Simulation summary

AlInMgO4 in R3m by PBEsol → bulk modulus 160 GPa